Computed values

amorphous InGaZnO4 of low density (4.75 g/cm³), O atom (bonded to 1 In, 1 Ga and 1 Zn; 3.48 Å from the defect) at an O vacancy (charge 0; the missing O was bonded to 1 Ga and 2 Zn; nearest metals Ga at 1.5 Å, Zn at 1.7 Å, Zn at 2.8 Å, In at 3.1 Å and Ga at 3.6 Å)
functional: DFT (r2SCAN)
remark: such values missed their lab check; a learned potential made the glass
¹⁷O C_Q: 4.51 MHz
quadrupolar asymmetry parameter η_Q: 0.59

gallium arsenide, gallium vacancy complexed with an arsenic-on-gallium antisite, in its lowest form at each charge
functional: hybrid DFT (HSE06)
Fermi level above E_V at which the stable charge state changes between -1 and -2, for a hydrostatic volume change of -1.5%: 1.256 eV
(-1/-2) transition level above the valence band maximum under -2% biaxial (001) in-plane strain, for the lowest-energy orientation: 1.180 eV
(-1/-2) charge transition level above the VBM at -1% strain under uniaxial stress along [110], most favorable defect orientation: 1.174 eV
(-1/-2) charge transition level above the VBM at +1% strain under uniaxial stress along [110], most favorable defect orientation: 1.174 eV

beryllium (space group P63/mmc, #194), (11-20) facet, 15.8 Å slab, with a stepped cut in a cell of 3.57 × 7.84 Å, for the Be atom 1.10 Å below the outermost atom
functional: DFT (r2SCAN)
nearest-neighbor Be-Be distance: 2.182 Å

amorphous indium gallium zinc oxide with an atomic ratio of In:Ga:Zn = 1:3:2, O atom (neighbours Ga at 1.88 Å (which has 3 O), Ga at 2.01 Å (4 O), Zn at 2.07 Å (5 O), In at 2.30 Å (5 O); 2.92 Å from the defect) at an O vacancy (charge +1; the missing O was bonded to 2 Ga and 1 Zn; nearest metals Ga at 1.7 Å, Ga at 1.8 Å, Zn at 2.0 Å, Ga at 2.7 Å and Zn at 3.4 Å)
functional: DFT (r2SCAN)
remark: a learned potential made the glass; this form is never the stable one in HSE06
s-channel spin population in the atom's projector augmented-wave sphere: 0.005 electrons
atomic p spin population (PAW sphere): 0.057 electrons

the gas-phase abstraction MoH2Cp2 + NH2 → MoHCp2 + NH3
functional: transition-state theory with Eckart tunneling on PW6B95-D3(BJ)//ωB97X-D3(BJ)
remark: not checked against measurements; overstated, as the saddle lies below the reactants
base-10 logarithm of the limiting high-pressure rate constant k_∞ in cm³ molecule⁻¹ s⁻¹ at 100 °C: -11.2
base-10 logarithm of the limiting high-pressure rate constant k_∞ in cm³ molecule⁻¹ s⁻¹ at 200 °C: -11.4
base-10 logarithm of the limiting high-pressure rate constant k_∞ in cm³ molecule⁻¹ s⁻¹ at 300 °C: -11.5
base-10 logarithm of the limiting high-pressure rate constant k_∞ in cm³ molecule⁻¹ s⁻¹ at 400 °C: -11.6

clean Ir(111) surface, surface Ir atom (bonded to 9 Ir, and to C and Al of the adsorbate; 0.2 Å above the adsorbate-free surface's top heavy atom) beside intact adsorbed AlMe2(OiPr), coverage 0.98 per nm²
functional: PBEsol ΔSCF on r²SCAN+rVV10 geometries
remark: its lab check passed, but had no case like this; partly dissociated, with a bond stretched by over 18%
iridium 4f7/2 electron binding energy below the Fermi level after calibration against a single experimental peak: 60.53 eV
Ir 4f7/2 CLS relative to the substrate component: -0.28 eV

o-ZrO2 (Pca2₁, polar) with 1.56% of O sites vacant and uncompensated, stress-free, Zr32O63 cell, uniform polarization reversal with oxygen crossing the cation planes, through Pbcm
functional: r²SCAN+rVV10
remark: not checked against measurements
energy barrier to polarisation reversal, ΔE_b: 119.6 meV per formula unit
ΔE(reversed − initial), same dopant site occupancy: 0.1 meV per formula unit
½ΔP on switching, c-axis component: 65.4 μC/cm²

V_O near the interface of SiO2 on Si0.75Ge0.25(001), Si0.75Ge0.25 lattice-matched in plane to Si, 0.9 Å into the Si0.75Ge0.25 from interface 1, total charge 0, reaction: Si-Si + HF → Si-F + H-Si
functional: RPBE
remark: one path at one site in one model; the reactants have a lower arrangement; not checked against measurements
forward barrier height: 0.81 eV
energy change of the reaction (products minus reactants): -1.21 eV